Calculated properties

the silver magnesium palladium fluoride Ag₂MgPdF₆ (space group C2/m, No. 12) was studied in r²SCAN, where its electron mass (along b) equals 2.9 m_e and its electron mass (normal to the ab plane) equals 35 m_e.
the cadmium cobalt oxide CdCo₄O₈ (space group C2/m, No. 12) was studied in r2SCAN+U, where its field gradient Vzz (Cd) equals -8.27 ×10²¹ V/m² and its field gradient's asymmetry (Cd) equals 0.52.